formula	case	method	remark	average bond length for the stretching mode [angstrom]	longitudinal interatomic force constant (Cartesian IFC) of the bond [eV/Å²]
Si(001)-(2×1) surface terminated with hydrogen except at the reaction site	band of the Ge-H stretch of GeH bonded to two Si (one mode per cell) at the reacting site after the step Cl* + H* → HCl(g) (with both atoms from the first of two neighbouring top atoms that aren't dimerised (SiH-Cl and GeH-H); each site atom also has an outer H), A_cell = 2.4 nm²	r2SCAN+rVV10	the product may have lower forms	1.542	15.0
α-cristobalite SiO2(101) with 4.9 single silanols per nm²	band of the Si-O stretch of OH bonded to Hf and Si (mixed with the motion of the slab's own bonds; one mode per cell) at the reacting site after the step O-H* + HfBr4 → O-HfBr3* + HBr, 1.6 nm² cell	r2SCAN+rVV10	the product may have lower forms	1.677	18.4